Computed values

Crystal  Symmetry  Method  Result
LuRh2B  P6222  r2SCAN meta-GGA  total magnetic moment per atom 0.00 μB per atom
LiScS2  R-3m, No. 166  r2SCAN meta-GGA  calculated density 2.69 g/cm³; decomposition energy (negative if stable) -84 meV atom⁻¹; cohesive energy 4.90 eV per atom
Zr2In  P63/mmc, No. 194  r2SCAN meta-GGA  cell volume per atom 22.4 A^3/atom
MgAuGa  Pnma, No. 62  r2SCAN meta-GGA  calculated density 8.94 g/cm³; decomposition energy (negative if stable) -36 meV atom⁻¹; cohesive energy 3.10 eV per atom; electronic DOS g(EF) 0.30 per eV per atom